With TM, we obtain for AcAgOTe in P4/nmm, No. 129 a hole mass (harmonic mean over directions) of 0.354 m_e. Calculations on Pd5InP in P4/mmm, No. 123 with r²SCAN yield a resistivity at 300 K of 13 μΩ cm.